Computed values

r2SCAN predicts that ZrTi3CrMn3Fe4 (space group Cm) has a density of 6.61 g/cm³, an energy above competing phases of 32 meV/atom, a cohesive energy of 4.44 eV/atom and a states at Fermi level of 0.54 per eV per atom.

r²SCAN+rVV10 predicts that AsTe3 (space group #230) has a density of 6.67 g/cm³, an energy above competing phases of 100 meV/atom, a cohesive energy of 2.55 eV/atom and a states at Fermi level of 0.51 per eV per atom.

r²SCAN+rVV10 gives Cu2MnHfS4 (space group #7) a density of 5.48 g/cm³, an energy above competing phases of 38 meV/atom and a cohesive energy of 4.84 eV/atom.

r2SCAN predicts that Sn24Si11P (space group #147) (treated as non-magnetic) has a density of 4.96 g/cm³, a cohesive energy of 3.65 eV/atom and a states at Fermi level of 0.054 per eV per atom.

r²SCAN+rVV10 gives Au2Se (space group P4/nmm) a density of 10.91 g/cm³, a cohesive energy of 3.40 eV/atom and a states at Fermi level of 0.004 per eV per atom.

r2SCAN gives Sm2Au10Al13 (space group I-4m2) a density of 9.16 g/cm³, an energy above competing phases of 36 meV/atom and a states at Fermi level of 0.36 per eV per atom.

r2SCAN predicts that La4RuPt3 (space group #25) has a density of 10.43 g/cm³, an energy above competing phases of 21 meV/atom, a cohesive energy of 5.88 eV/atom and a states at Fermi level of 0.55 per eV per atom.

r2SCAN gives Sr3WP4 (space group #114) a density of 4.44 g/cm³, an energy above competing phases of 118 meV/atom and a cohesive energy of 4.29 eV/atom.

r2SCAN predicts that Sc2Zr9TiB24 (space group P6/mmm) has a density of 5.56 g/cm³, an energy above competing phases of 6 meV/atom, a cohesive energy of 6.95 eV/atom and a states at Fermi level of 0.11 per eV per atom.

r²SCAN+U gives V2SiO5 (space group #70) a density of 3.88 g/cm³ and an energy above competing phases of -11 meV/atom.

r2SCAN gives Co2In2Si3 (space group #129) a density of 6.39 g/cm³, an energy above competing phases of 82 meV/atom, a cohesive energy of 4.26 eV/atom and a states at Fermi level of 0.30 per eV per atom.

r2SCAN gives CuAlSn2 (space group #64) a density of 6.49 g/cm³, an energy above competing phases of 99 meV/atom, a cohesive energy of 3.52 eV/atom and a states at Fermi level of 0.38 per eV per atom.

r2SCAN gives SrGaSn5 (space group #1) a density of 5.34 g/cm³, an energy above competing phases of 102 meV/atom, a cohesive energy of 3.17 eV/atom and a states at Fermi level of 0.54 per eV per atom.

r²SCAN+U+rVV10 gives Fe2(SO4)2(OH)2·7H2O (space group P1) a density of 2.34 g/cm³ and an energy above competing phases of 18 meV/atom. Experiment gives Fe2(OH)2(SO4)2(H2O)7 (hohmannite, P-1) a density of 2.28 g/cm³ (X-ray cell).

r2SCAN predicts that TlSnF3 (space group Cc) has a density of 6.26 g/cm³, an energy above competing phases of -21 meV/atom and a cohesive energy of 3.84 eV/atom.

r²SCAN+rVV10 gives TaO2(NO3) (space group C2/c) a density of 5.40 g/cm³, an energy above competing phases of 22 meV/atom and a cohesive energy of 5.56 eV/atom.

r2SCAN gives Cu3InO6 (space group #14) a density of 6.25 g/cm³, an energy above competing phases of 129 meV/atom, a cohesive energy of 3.92 eV/atom and a states at Fermi level of 0.19 per eV per atom.

r2SCAN predicts that TaMo2C2 (space group #62) has a density of 11.04 g/cm³, an energy above competing phases of 24 meV/atom, a cohesive energy of 7.22 eV/atom and a states at Fermi level of 0.38 per eV per atom.

r2SCAN predicts that V2AuGe (space group #1) has a density of 10.16 g/cm³, an energy above competing phases of 66 meV/atom, a cohesive energy of 4.42 eV/atom and a states at Fermi level of 0.47 per eV per atom.

r2SCAN predicts that ZnScO2 (space group #187) has a density of 4.26 g/cm³, an energy above competing phases of 244 meV/atom and a cohesive energy of 5.37 eV/atom.

r2SCAN predicts that ReMnGe2 (space group #4) has a density of 10.92 g/cm³, an energy above competing phases of 59 meV/atom, a cohesive energy of 4.65 eV/atom and a states at Fermi level of 0.27 per eV per atom.

r²SCAN+rVV10 gives Ga3P4 (space group P3) a density of 3.99 g/cm³, an energy above competing phases of 48 meV/atom and a cohesive energy of 3.72 eV/atom.

r²SCAN+rVV10 predicts that AuRhGe2S6 (space group #60) has a density of 5.32 g/cm³, an energy above competing phases of 150 meV/atom, a cohesive energy of 3.91 eV/atom and a states at Fermi level of 0.03 per eV per atom.

r²SCAN+rVV10 predicts that FeGa2S5 (space group Pnnm) has a density of 3.45 g/cm³, an energy above competing phases of 116 meV/atom, a cohesive energy of 3.90 eV/atom and a states at Fermi level of 0.19 per eV per atom.

r2SCAN predicts that Ba2OsC2 (space group I4/mmm) has a density of 5.67 g/cm³, an energy above competing phases of 268 meV/atom, a cohesive energy of 5.31 eV/atom and a states at Fermi level of 0.80 per eV per atom.

r²SCAN+rVV10 predicts that Ga5As4P (space group #160) has a density of 5.13 g/cm³, an energy above competing phases of 6 meV/atom and a cohesive energy of 3.54 eV/atom.

r2SCAN gives Ti2VMn2C2 (space group #139) a density of 5.61 g/cm³, an energy above competing phases of 2 meV/atom, a cohesive energy of 5.73 eV/atom and a states at Fermi level of 0.29 per eV per atom.

r2SCAN predicts that CrB-type vanadium monoboride (space group #63) has a density of 5.72 g/cm³, an energy above competing phases of -56 meV/atom, a cohesive energy of 6.35 eV/atom and a states at Fermi level of 0.28 per eV per atom. In experiments on it, the density is 5.6 g/cm³ (orthorhombic, theoretical density).

r2SCAN predicts that HfAl3Si (space group #63) (treated as non-magnetic) has a density of 5.84 g/cm³, a cohesive energy of 4.61 eV/atom and a states at Fermi level of 0.273 per eV per atom.

r²SCAN+rVV10 gives Fe2PdSb6 (space group #4) a density of 8.25 g/cm³, an energy above competing phases of 34 meV/atom, a cohesive energy of 3.54 eV/atom and a states at Fermi level of 0.12 per eV per atom.

r2SCAN predicts that Fe2CoGe (space group #123) has a density of 8.27 g/cm³, a cohesive energy of 4.53 eV/atom and a states at Fermi level of 0.619 per eV per atom.

r2SCAN gives PdGa2O5 (space group R-3m) a density of 5.97 g/cm³, an energy above competing phases of 126 meV/atom and a cohesive energy of 4.34 eV/atom.